Q: What does r2SCAN+rVV10 give for polar orthorhombic (Pca21) Hf0.5Zr0.5O2 with Ca on 3.12% of the cation sites and compensating vacancies on 1.56% of the O sites ((001) film at +2% biaxial strain, one quasi-random Zr16Hf15CaO63 cell)?
A: The effective coordination number of Ca is 6.0, the mean bond length around Ca is 2.321 Å, the effective coordination number of Hf is 6.5, the mean bond length around Hf is 2.139 Å, the effective coordination number of Zr is 6.5 and the mean bond length around Zr is 2.154 Å.

Q: What does r2SCAN+rVV10 give for Ca-doped polar orthorhombic ZrO2 (Pca2₁) with Ca on 3.12% of cation sites and charge-compensating vacancies on 1.56% of O sites ((001) growth plane, -1% biaxial strain, disorder represented by a single quasi-random Zr31CaO63 supercell)?
A: The effective coordination number of Ca is 5.9, the mean bond length around Ca is 2.290 Å, the effective coordination number of Zr is 6.7, the mean bond length around Zr is 2.136 Å, the effective coordination number of O is 3.4 and the mean bond length around O is 2.137 Å.